Q: What does r²SCAN give for barium strontium bismuth oxide (BaSrBi₂O₆) (space group R3, No. 146)?
A: The total magnetic moment per atom is 0.00 μB/atom.

Q: What does r²SCAN give for cesium lanthanum chloride (CsLaCl₃) (space group Pm3̄m, No. 221)?
A: The total magnetic moment per atom is 0.06 μB/atom.

Task: estimate the r²SCAN+rVV10 result for PtSBr (space group C2/m).
Answer: total magnetic moment per atom 0.00 μB/atom

Task: estimate the r²SCAN result for lithium cobalt germanide (LiCo₂Ge₄) (space group R3̄m, No. 166).
Answer: total magnetic moment per atom 0.00 μB/atom